beta-GaS (+3.6% shear, axes [1-100] and [0001]) was studied in PET-MAD-S 1.6+D3(BJ) (machine-learned potential), where its lowest ω_opt(Γ) (< 0 if imaginary) equals 16.51 cm⁻¹. tetragonal PbCs2Cl2At2 in I4/mmm was studied in HSE06 hybrid DFT, where its lowest ω_opt(Γ) (< 0 if imaginary) equals 21.23 cm⁻¹.